We ran HSE06 hybrid DFT on Ac2ZnO4 (space group Pnma) and found that its calculated minimum direct band gap is 3.90 eV, its calculated Eg (with SOC) is 3.75 eV, its mass per unit volume is 7.37 g/cc and its energy above the lowest-energy combination of other phases is 12 meV/atom.

We ran r2SCAN meta-GGA on GdYBiSc₃O₆(O₂)₃ (space group P1) and found that its formation energy is -2.74 eV/atom.